formula, case, method, remark, segregation energy from a substitutional site in bulk Ru (negative if bound) [eV]
Sc-doped (11-21)[1-100] symmetric tilt GB in hcp Ru, "substituting for Ru on the boundary plane, one solute atom per 0.84 nm²", r²SCAN, this method missed its lab check, -0.38